Calculated properties

Task: estimate the MACE-MPA-0+D3(BJ) (machine-learned potential) result for PbAl<sub>2</sub>ZrO<sub>6</sub> in No. 121.
Answer: lowest q = 0 optical phonon frequency ν<sub>opt</sub> (minus sign if imaginary) -231.2 cm-1